cubic RhPdAgIn in F-43m, #216 by PBEsol (remark: without LO-TO splitting) -> top zone-centre optical mode 193 cm-1
rhombohedral B4PAs2Sb in R3m, #160, (11-20) surface plane, d_slab = 6.8 Å by HSE06 -> computed minimum direct band gap 1.446 eV
orthorhombic Y4Au3Al in Pmm2, #25, Cd(Au) center (site 1 of 3), 1/12 substitution by r²SCAN -> DOS within ~0.4 eV of EF 0.776 states/eV per atom
tetragonal RbAgC2 in P4/mmm, #123, Cs(Rb) center, 1/8 substitution by HSE06 -> computed widest DOS gap near the Fermi level EF 3.600 eV, computed gap between the highest occupied and lowest unoccupied levels 3.600 eV